Computed values

Crystal; Symmetry; System; Theory; Remark; Result
α-alumina; R3̄c; N on the O site, spin-polarized, total moment 1 μB at charge state 0 and 0 μB at charge state -1; DD-r2SCAN; such values missed their lab check; "lattice relaxation energy in charge state 0, starting from the relaxed structure of charge state -1 1.59 eV; Huang–Rhys factor in charge state 0, starting from the geometry of charge state -1 22; effective mode energy in charge state 0, one-dimensional 0/-1 configuration coordinate 66 meV; lattice relaxation energy in charge state -1, starting from the relaxed structure of charge state 0 1.61 eV; Huang–Rhys factor in charge state -1, starting from the geometry of charge state 0 21; effective mode energy in charge state -1, one-dimensional 0/-1 configuration coordinate 69 meV"
clean Ir(111); -; Ta atom (bonded to 5 F, and to Ir of the surface) of intact adsorbed TaF5, adsorption density 0.98 nm⁻²; r2SCAN ΔSCF on r2SCAN+rVV10 geometries; "not checked against measurements; less sure for a transition metal in a compound"; "Ta 4f7/2 BE shift from Ta with 5 bonded F neighbors in TaF₅ vapor (WF of the adsorbate-free surface added) -4.29 eV; Ta 4f7/2 binding-energy shift excluding final-state relaxation, with the pre-adsorption surface work function added (reference: Ta bonded to 5 F in gas-phase TaF₅) -0.61 eV; final-state (FS) term of the Ta 4f7/2 CLS (ref. Ta bound to 5 F in TaF₅ gas, adsorbate-free surface WF added) -3.68 eV"
initially bare Si₀.₅Ge₀.₅(100)-p(2×2) with buckled dimers after adsorption of 13.1 O per nm²; -; removal of one surface atom as GeO(g), cell area 1.23 nm²; HSE06//r2SCAN+rVV10; "not checked against measurements; a rebuilt layer, which a real surface needn't reach; an upper bound; one random arrangement of the alloy"; removal energy at the easiest site found, with any ligands taken from the surface 5.26 eV
tetragonal (P42/nmc) Hf0.5Zr0.5O2 with Al on 6.25% of the cation sites and Ta on 6.25% of the cation sites; -; clamped to the polar phase's (001) plane at -2% biaxial strain, in its own lowest orientation, one quasi-random Hf14Zr14Al2Ta2O64 cell; r2SCAN meta-GGA; "the same calculation in r2SCAN+rVV10 missed its lab check; the tetragonal cell is distorted, and is tetragonal only on average"; total energy difference with respect to the Pca2_1 ferroelectric film 10.7 meV per formula unit
amorphous In-Ga-Zn-O (In:Ga:Zn = 1:4:1); -; "O atom (of a hydroxyl; neighbours Ga at 1.92 Å (which has 5 O), Zn at 2.17 Å (5 O), Zn at 2.31 Å (5 O); H at 0.984 Å; 0.98 Å from the defect) at interstitial H (charge -1; as a hydroxyl; nearest metals Ga at 2.5 Å, Zn at 2.5 Å, Ga at 2.5 Å, Ga at 2.5 Å and Ga at 2.7 Å)"; r2SCAN meta-GGA; "such values missed their lab check; a learned potential made the glass; metals trap two of the electrons, and in HSE06 such forms are almost never as stable as charge +1; includes a lasting rearrangement of the glass"; "nuclear quadrupole coupling constant C_Q of ¹⁷O -3.73 MHz; EFG tensor asymmetry 0.76"
bilayer of α-In₂Se₃-type In₂S₃ (fourfold side down) on α-In₂Se₃-type In₂S₃ (fourfold side up) sliding from AcBbA BcCaB to AcBbA CaAbC stacking; -; 1 GPa pressure applied perpendicular to the layers, first letter is the lowest site, anion sites in capitals; r2SCAN+rVV10; not checked against measurements; "magnitude of the dipole-induced potential step across an isolated α-In₂Se₃-type In₂S₃ layer on this lattice 1.64 V; C11 component of the monolayer's 2D stiffness tensor 87.1 N/m; C12 component of the monolayer's 2D stiffness tensor 32.7 N/m"
hydroxylated (001) surface of monoclinic ZrO₂ with 7.5 bridging OH groups per nm²; -; "band of the bend of OH bonded to two Zr (the 2nd highest in wavenumber of 4 such; 4 modes per cell), simulation cell of 1.1 nm²"; r2SCAN+rVV10; such values missed their lab check in r2SCAN+rVV10; "intensity-weighted mean harmonic frequency 697 cm⁻¹; harmonic frequency of the deuterated isotopologue (D replacing H) 521 cm⁻¹"
α-quartz SiO2; P3221; P on Si's site next to interstitial H, net spin 1 μB at charge +1 and 0 μB at charge 0, in a metastable form at charge +1; DD-r2SCAN; "one charge is never the lowest (negative U); other motions may carry the capture; one vibration describes it poorly; such barriers missed their lab check, and real ones can be far lower"; Marcus electron-capture barrier, q = +1 0.48 eV
homogeneous gas-phase addition reaction Mo((CH₃)₃CN)2(N(CH₃)₂)2 + CH₃OH → Mo((CH₃)₃CNH)((CH₃)₃CN)(N(CH₃)₂)2(CH₃O); -; -; transition-state theory with Eckart tunneling on ωB97M-V//ωB97X-D3(BJ); "not checked against measurements; may be far slower at low pressure"; "common logarithm of the limiting high-pressure reaction probability per collision at 100 °C -12.8; common logarithm of the limiting high-pressure reaction probability per collision at 200 °C -11.6; common logarithm of the limiting high-pressure reaction probability per collision at 300 °C -10.7; common logarithm of the limiting high-pressure reaction probability per collision at 400 °C -10.0"
reaction Mo((CH3)3CN)2(N(CH3)2)2(g) → Mo(s) + 4/3 (CH3)3CNH2(g) + 2/3 CH3C(CH2)CH3(g) + 2 CH3NCH2(g) + 1/3 N2(g); -; -; optB88-vdW//rev-vdW-DF2; this method missed its lab check, putting depositions too far uphill; "reaction energy (electronic) 2.13 eV; ΔG at 200 °C with each gas at 1 bar -0.56 eV; ΔG at 300 °C with each gas at 1 bar -1.08 eV; ΔG at 400 °C with each gas at 1 bar -1.59 eV"
clean Ta(110); -; ordered monolayer of the carboxylic acid C12H24O3 (R-COOH → RCOO* + ½ H2, R = 11-hydroxyundecyl), molecular coverage 5.21 nm⁻², 2 per periodic cell; rev-vdW-DF2; "this kind of calculation missed its lab check; such changes were mostly too negative; a carboxylate has bent over, and binds through its carbon too"; work function change upon coating -0.77 eV
P at the Cu(111)/N-terminated wurtzite AlN(0001̄) coincidence interface; -; most energetically favourable site, 1 impurity atom per 0.72 nm², cell matching 13:9, misorientation 13.9°, strain on AlN -2.2%/-2.2%; r2SCAN meta-GGA; an idealized interface, with no sites tried inside the AlN; "shortest P–Cu interatomic distance involving the solute 2.26 Å; Q_Bader(P solute) -0.58 e; V_Voronoi of the P solute 11.3 Å^3"